According to classical Monte Carlo in a field (on HSE06's couplings and r2SCAN+U's moments), NiRhF6 (space group R-3) has a peak magnitude of ΔS_M per unit volume for μ₀ΔH = 5 T of 53.8 mJ/(cm³ K) and a ΔS_max magnitude (0–5 T) of 11.2 J/(kg K). According to r²SCAN, CoIrO4 (space group Cmmm) has a compression modulus of 279 GPa. At the r²SCAN level, the (10-11) surface plane of MgBe2N2 (space group P-3m1) shows a surface energy γ of 1.2 J/m². At the r²SCAN level, SrTeO4 (space group I41/a) shows a net magnetization of 0.0 μB/atom.